DFT results

Formula; Symmetry; System; Method; Result
ruthenium oxide RuO4; I-42m; at 1.5 GPa; LDA; calculated direct gap Eg,dir 2.147 eV
Ta2NbMo3; R-3m; -; r²SCAN; "300 K lattice-scattering resistivity in the basal plane 27.42 μΩ cm; phonon-limited resistivity along the c axis at room temperature 33.85 μΩ cm; EPC constant λ 0.504; electron mean free path at room temperature 4.632 nm"